Simulation summary

Calculations on cubic VNi5 in F-43m, #216 with DFT-HSE06 yield a formation energy of 0.17 eV atom⁻¹.